DFT results

Task: estimate the Stillinger-Weber (force field) result for orthorhombic CdHgZnSe₃ (space group Imm2, no. 44) (remark: without LO-TO splitting).
Answer: top optical phonon 307 cm⁻¹

Q: What does DFT (PBEsol) give for BaCaPd2O6 (space group Amm2)?
A: The shear modulus (Hill average) is 62.66 GPa, the Young's modulus (Hill average) is 164.1 GPa, the Poisson's ratio (Hill average) is 0.310, the longitudinal speed of sound in a polycrystal is 5.859 km/s and the transverse speed of sound in a polycrystal is 3.075 km/s.